hydroxylated wurtzite ZnO(0001) surface with 5.6 OH per nm² in bridge sites, Sn atom (in C5H15N2Sn; bonded to 2 N and C, and to 2 O of the surface) of the adsorbed product of the step O-H* + SnMe(NMe2)3 → O-SnMe(NMe2)2* + HNMe2, coverage 0.92 × 10¹⁴ cm⁻²
functional: HSE06 ΔSCF on r2SCAN+rVV10 geometries
remark: its lab check passed, but had no case like this; the slab has an unscreened polarization field; the slab's own field lowers the top's lines by roughly 0.2 eV against the substrate's; its calibration, in a metal, may not carry over; the product may have lower forms
Sn 3d5/2 binding energy (referenced to the vacuum level of the adsorbate-free surface, calibrated to one measured line): 489.24 eV

hydroxylated rutile SnO2(110), with 4.7 terminal OH and 4.7 bridging OH per nm², Sn atom (in C4H12N2Sn; bonded to 2 N, and to 2 O of the surface) of the adsorbed product of the step O-H* + O-Sn(NMe2)3* → (O)2Sn(NMe2)2* + HNMe2 (earlier: Sn(NMe2)4 binds at O-H and loses NMe2 as HNMe2), coverage 0.78 per nm²
functional: PBEsol ΔSCF on r2SCAN+rVV10 geometries
remark: its lab check passed, but had no case like this; its calibration, in a metal, may not carry over; the product may have lower forms
Sn 3d5/2 binding energy (referenced to the vacuum level of the adsorbate-free surface, calibrated to one measured line): 491.98 eV

hydroxyl-terminated bixbyite In2O3(111) with 3.4 bridging OH groups per square nanometer, Sn atom (in C6H18N3Sn; bonded to 3 N, and to O of the surface) of the adsorbed product of the step O-H* + Sn(NMe2)4 → O-Sn(NMe2)3* + HNMe2, coverage 0.56 × 10¹⁴ cm⁻²
functional: PBEsol ΔSCF on r2SCAN+rVV10 geometries
remark: its lab check passed, but had no case like this; its calibration, in a metal, may not carry over; the product may have lower forms
Sn 3d5/2 binding energy (referenced to the vacuum level of the adsorbate-free surface, calibrated to one measured line): 490.86 eV